## monoclinic Pb6SSe5 (C2/m), +1% biaxial strain parallel to (100), zero out-of-plane strain
DFT-r2SCAN results
E_strained − E_unstrained: 2.068 meV per atom
mean in-plane normal stress in the tension-positive convention: 1.120 GPa

## wolframite-type ScTaO4, [010] axis strained by -3%, remaining dimensions unchanged
r2SCAN+SOC results
E_strained − E_unstrained: 8.938 meV per atom
stress along the uniaxial loading direction (positive for tension): -8.266 GPa

## trigonal HfZr2SiC4 (P3m1), +1.5% biaxial strain parallel to (11-20), zero out-of-plane strain
DFT-r2SCAN results
E_strained − E_unstrained: 7.505 meV per atom
mean in-plane normal stress in the tension-positive convention: 5.259 GPa

## cubic MgO2, -1% biaxial strain parallel to (001)
MS-PBEl results
E_strained − E_unstrained: 1.971 meV per atom
mean in-plane normal stress in the tension-positive convention: -2.826 GPa

## tetragonal Al6P5As (P-4m2), +1.6% uniaxial deformation along [001]
GFN1-xTB (tight binding) results
E_strained − E_unstrained: 1.116 meV per atom
stress along the uniaxial loading direction (positive for tension): 1.059 GPa

## c-BP, [110] axis strained by +2%, remaining dimensions unchanged
CHGNet 0.3.0 (machine-learned potential) results
E_strained − E_unstrained: 1.765 meV per atom
stress along the uniaxial loading direction (positive for tension): 1.964 GPa

## Rb2PdF5 (P4/mmm), +1.2% biaxial strain in the (100) plane
SevenNet-l3i5 (machine-learned potential) results
E_strained − E_unstrained: 0.994 meV per atom
mean in-plane normal stress in the tension-positive convention: 0.623 GPa

## tetragonal B2AsSb (P-4m2), strained +3% in shear between [100] and [001]
TM results
E_strained − E_unstrained: 5.224 meV per atom
shear component of the stress tensor: 3.591 GPa

## β-BeO, +4.5% uniaxial deformation along [100]
DFT (LDA) results
E_strained − E_unstrained: 11.91 meV per atom
stress along the uniaxial loading direction (positive for tension): 12.72 GPa

## trigonal B2NP (P3m1), -1.5% biaxial strain parallel to (11-20)
DFT-r2SCAN results
E_strained − E_unstrained: 8.086 meV per atom
mean in-plane normal stress in the tension-positive convention: -9.781 GPa

## trigonal LaCuS2 (P3m1), strained +0.75% in shear between [0001] and [1-100]
BEEF-vdW results
E_strained − E_unstrained: 0.059 meV per atom
shear component of the stress tensor: 0.124 GPa

## monoclinic NbW4Mo (C2/m), +1.5% uniaxial deformation along [010]
MACE-MPA-0 (machine-learned potential) results
E_strained − E_unstrained: 3.506 meV per atom
stress along the uniaxial loading direction (positive for tension): 4.574 GPa